{"formula": "Bi diffusion along the coincidence interface of Cu(111) with Si-terminated 3C-SiC(111)", "case": "matched at 13:9 surface cells, rotated by 13.9°, SiC strained by -1.4% and -1.4%", "xc": "r2SCAN meta-GGA", "remark": "this method missed its lab check; an idealized interface", "Bi–V pair migration energy along [-101] (Cu sites) [eV]": 1.23, "Bi–V pair migration energy along [1-21] (Cu sites) [eV]": 1.23}